HSE06 run on wurtzite GaN (P63mc), Be on Ga's site next to a vacancy of Ga, net spin 2 μB at charge 0 and 3 μB at charge -1 (remark: the same atoms are lower as another defect; may be a broken-symmetry spin state; the spin is unsure; the carrier changes its orbital on the way; from an extrapolated curve; such barriers missed their lab check, and real ones can be far lower) finished: classical barrier for hole capture at charge state -1 (configuration-coordinate diagram) = 0.10 eV